DFT results

Crystal & Symmetry & System & Method & Remark & Result \\
\hline
ordered Mg$_{0.5}$Zn$_{0.5}$O & Pmc2$_1$, #26 & substitutional Zr impurity at the Mg site (Zr$_{Mg}$), an ordered alloy & DFT (r2SCAN) & - & Q$_{Bader}$(Zr), q = +2 2.55 e \\
β-ZrF$_4$(100) with one ZrF$_4$ adunit & - & added Zr atom (originally bonded to 6 F) carrying 4 NH2 (the surface has 4 F fewer), 1.54 nm² cell & r2SCAN+rVV10 & a state may be metastable & Zr Bader charge 2.65 e; net Bader charge of all ligands -2.16 e; Zr atom outward displacement -0.13 Å; minimum Zr-surface bond length 2.08 Å; number of unbroken bonds between the Zr atom and the surface 3 \\